First-principles data

r2SCAN+rVV10 run on Cs₂Mg₂S₃ in #12 finished: b-axis hole effective mass = 0.90 mₑ, hole effective mass at 23° from the c* axis = 16 mₑ, hole mass 2° off [101̄] = 28 mₑ
r2SCAN+rVV10 run on C12H15NO5 in P21 finished: b-axis hole effective mass = 1.3 mₑ, hole effective mass along a = 11 mₑ, hole effective mass mh* normal to the (001) plane = 43 mₑ
r2SCAN+U run on Li6V2O7 in P-1 finished: hole mass 6° off [11̄0] = 21 mₑ, hole mass 6° off [110] = 30 mₑ
r2SCAN+rVV10 run on K₃NpPu₃S₈ in #166 finished: mh (∥ ab) = 1.6 mₑ